First-principles data

At the hybrid DFT (HSE06) level, spinel Al2CdO4 (remark: or more) shows a smallest HSE06 direct gap between the first and second conduction bands near the band edge of 3 eV.
According to hybrid DFT (HSE06), Ca2In2O5 (Ima2) (remark: or more) has a smallest HSE06 direct gap between the first and second conduction bands near the band edge of 3 eV.